According to r2SCAN, Pt2NiCu3(100) (space group C2/m) (7.8 Å film) has an electron work function of 4.88 eV.